At the RPBE ΔSCF on r²SCAN+rVV10 geometries level, a C atom (bonded to 3 H and F) of intact adsorbed CH3F on Ru(0001), with a quarter layer of O in hcp hollows (2×2) (coverage 0.99 per nm²) (remark: its lab check passed, but had no case like this) shows a binding energy of the C 1s photoemission line (zero at the Fermi level, calibrated using one measured line) of 286.72 eV.
According to LAK, interstitial hydrogen in a monoclinic HfO2(001) stack between TiN(111) electrodes (located in the electrode at a distance of 2.8 Å from interface #1, areal concentration 6.3×10¹³ cm⁻²) (remark: one site in one model; only its sign was checked against measurements) has a change in electron barrier height, ΔΦ_B,n (positive = higher EWF) of 0.03 eV.
According to DFT (r2SCAN), an H atom (neighbours Zn at 1.65 Å (which has 3 O), Ga at 1.80 Å (4 O); nearest O at 2.48 and 2.53 Å) at an O vacancy with one H 4.0 Å away (charge +1; as H on metal; the missing O was bonded to 1 In and 2 Zn; the metals nearest to the vacant site are Zn at 1.8 Å, In at 2.2 Å, Zn at 2.3 Å, In at 2.8 Å and Ga at 3.1 Å) in InGaZnO4 quenched into the amorphous state at 270 K ps⁻¹ (remark: such values missed their lab check, which had only other elements; a learned potential made the glass; includes a lasting rearrangement of the glass) has a ²H quadrupolar coupling constant (C_Q) of 0.069 MHz and a quadrupolar asymmetry parameter η_Q of 0.16.
At the RPBE//rev-vdW-DF2 level, the surface reaction CH3O* → CH3* + O* over θ-CuAl2(101) (Al/Cu termination) (remark: not checked against measurements) shows a surface reaction energy ΔE, each adsorbate in its own cell of -0.94 eV.